Simulation summary

1. amorphous SiO2 with 4.1 Si-CH3 per nm², C atom (bonded to 3 H and N; one of 2 alike) of intact adsorbed 1,3-dimethylimidazol-2-ylidene, coverage 0.69 per nm²: PBEsol ΔSCF on r2SCAN+rVV10 geometries (remark: its lab check passed, but had no case like this; one small patch, and a learned potential made the glass) C 1s XPS peak position on a binding-energy scale zeroed at the adsorbate-free surface's vacuum level and calibrated with one measured line 291.18 eV